First-principles data

[r2SCAN+rVV10] amorphous TiO2 with 4.1 OH per nm², reaction C4H9S* + H2 → BuSH + H* at a full inhibitor layer of butanethiol (bound by BuSH + OH* → C4H9S* + H2O; 2.7 per nm²), 1.46 nm² cell (remark: one patch of a glass that a learned potential made): product-state length of the newly formed H–Ti bond = 1.71 Å